r²SCAN+rVV10 predicts that CsAg₃O₂ (space group #164) has a ρ of 5.80 g cm⁻³, a ΔE vs. competing phases of 92 meV per atom and a cohesive energy of the solid of 3.11 eV per atom.

r2SCAN gives Re₂Co₂₁B₆ (space group #225) a ρ of 9.95 g cm⁻³, a ΔE vs. competing phases of 34 meV per atom, a cohesive energy of the solid of 5.32 eV per atom and a Fermi-level density of states of 0.95 per eV per atom.

r2SCAN gives Cs₂NdBiO₅ (space group #74) a ρ of 5.94 g cm⁻³, a ΔE vs. competing phases of 248 meV per atom and a Fermi-level density of states of 0.35 per eV per atom.

PBEsol gives PbTi₂SnO₆ (space group #25) a ρ of 6.58 g cm⁻³.

r²SCAN+rVV10 gives LiMn₂VO₆ (space group #146) a ρ of 4.73 g cm⁻³, a ΔE vs. competing phases of 34 meV per atom and a cohesive energy of the solid of 5.38 eV per atom.

r2SCAN predicts that LiVO₂ (space group #186) has a ρ of 4.23 g cm⁻³, a ΔE vs. competing phases of 77 meV per atom and a cohesive energy of the solid of 5.49 eV per atom. As measured, LiVO2 (R-3m) has a density of 4.4 g/cm³.

r²SCAN+rVV10 predicts that K2Ba3Se3S3 (space group Pmm2) has a ρ of 3.81 g cm⁻³ and a cohesive energy of the solid of 4.06 eV per atom.

PBE gives LaPtSn (space group P63/mmc) a ρ of 10.04 g cm⁻³, a ΔE vs. competing phases of 92 meV per atom, a cohesive energy of the solid of 5.29 eV per atom and a Fermi-level density of states of 0.61 per eV per atom.

r²SCAN+U+rVV10 gives Ca2Pt3O8 (space group C2/m) a ρ of 7.83 g cm⁻³.

r2SCAN gives HfFeGe (space group #62) a ρ of 10.82 g cm⁻³, a ΔE vs. competing phases of -78 meV per atom, a cohesive energy of the solid of 5.53 eV per atom and a Fermi-level density of states of 0.27 per eV per atom.

r2SCAN predicts that Cu₂TiAl (space group #225) has a ρ of 6.27 g cm⁻³, a ΔE vs. competing phases of -21 meV per atom, a cohesive energy of the solid of 4.35 eV per atom and a Fermi-level density of states of 0.40 per eV per atom.

r2SCAN gives CsK₂Cu₃P₂ (space group #166) a ρ of 3.92 g cm⁻³ and a cohesive energy of the solid of 3.03 eV per atom.

PBEsol gives Li₂CuAsO₄ (space group #31) a ρ of 4.13 g cm⁻³.

r2SCAN gives Cs10Cu9Cl20 (space group P-1) a ρ of 3.26 g cm⁻³, a ΔE vs. competing phases of 23 meV per atom and a cohesive energy of the solid of 3.22 eV per atom.

PBE gives CaRuF5 (space group C2/c) a ρ of 3.62 g cm⁻³, a ΔE vs. competing phases of 67 meV per atom, a cohesive energy of the solid of 4.63 eV per atom and a Fermi-level density of states of 0.73 per eV per atom.

PBE gives Ba₅Al₁₂ (space group #71) a ρ of 3.41 g cm⁻³, a ΔE vs. competing phases of 52 meV per atom, a cohesive energy of the solid of 3.18 eV per atom and a Fermi-level density of states of 0.70 per eV per atom.

r2SCAN gives Mn₄CoSb₄ (space group #187) a ρ of 7.14 g cm⁻³, a ΔE vs. competing phases of 50 meV per atom, a cohesive energy of the solid of 3.26 eV per atom and a Fermi-level density of states of 0.35 per eV per atom.

r2SCAN gives KLi₂H₃S₃ (space group #8) a ρ of 1.51 g cm⁻³, a ΔE vs. competing phases of 48 meV per atom and a cohesive energy of the solid of 3.04 eV per atom.

r²SCAN+rVV10 predicts that Pd₂I₅Br (space group #43) has a ρ of 6.31 g cm⁻³, a ΔE vs. competing phases of 15 meV per atom and a cohesive energy of the solid of 2.42 eV per atom.

PBE gives CsYHgSe3 (space group Cmcm) a ρ of 5.57 g cm⁻³, a ΔE vs. competing phases of -6 meV per atom and a cohesive energy of the solid of 3.41 eV per atom. As measured, CsYHgSe3 (Cmcm) has a density of 5.954 g/cm³ (orthorhombic, single crystal, 153 K, calculated from X-ray cell).

r²SCAN+U+rVV10 predicts that SrCaFe₂O₄ (space group #121) has a ρ of 4.78 g cm⁻³ and a ΔE vs. competing phases of 38 meV per atom.

r2SCAN gives CaLu2Au3 (space group P-3m1) a ρ of 12.33 g cm⁻³, a ΔE vs. competing phases of 26 meV per atom, a cohesive energy of the solid of 4.38 eV per atom and a Fermi-level density of states of 0.41 per eV per atom.

r2SCAN predicts that Mn3SbTe2 (space group P63/mmc) has a ρ of 6.31 g cm⁻³, a cohesive energy of the solid of 3.19 eV per atom and a Fermi-level density of states of 0.274 per eV per atom.

r2SCAN gives PbCuO₂ (space group #51) a ρ of 8.21 g cm⁻³ and a cohesive energy of the solid of 3.97 eV per atom.

r²SCAN+rVV10 predicts that BaSbO₂(OH)₃ (space group #12) has a ρ of 5.19 g cm⁻³, a ΔE vs. competing phases of 27 meV per atom and a cohesive energy of the solid of 4.39 eV per atom.

r2SCAN predicts that SrCaRu₄As₄ (space group #65) has a ρ of 7.30 g cm⁻³, a ΔE vs. competing phases of 11 meV per atom, a cohesive energy of the solid of 4.80 eV per atom and a Fermi-level density of states of 0.31 per eV per atom.

r²SCAN+rVV10 predicts that SiH₂Br₂ (space group #43) has a ρ of 2.76 g cm⁻³, a ΔE vs. competing phases of 3 meV per atom and a cohesive energy of the solid of 2.95 eV per atom.

r2SCAN predicts that Ce₂NiN₂ (space group #139) has a ρ of 8.06 g cm⁻³, a ΔE vs. competing phases of 4 meV per atom, a cohesive energy of the solid of 5.79 eV per atom and a Fermi-level density of states of 0.65 per eV per atom.

PBE gives TmNiBe₂ (space group #166) a ρ of 7.69 g cm⁻³ and a Fermi-level density of states of 0.52 per eV per atom.

r2SCAN predicts that CeGaSi₂ (space group #164) has a ρ of 5.32 g cm⁻³, a ΔE vs. competing phases of 86 meV per atom, a cohesive energy of the solid of 4.52 eV per atom and a Fermi-level density of states of 0.74 per eV per atom.

r²SCAN+rVV10 predicts that hexagonal antiperovskite Ba₃BiN has a ρ of 6.30 g cm⁻³, a ΔE vs. competing phases of -159 meV per atom and a cohesive energy of the solid of 3.89 eV per atom.

PBE predicts that NaMgBi (space group #129) has a ρ of 4.80 g cm⁻³, a ΔE vs. competing phases of -117 meV per atom and a cohesive energy of the solid of 2.12 eV per atom.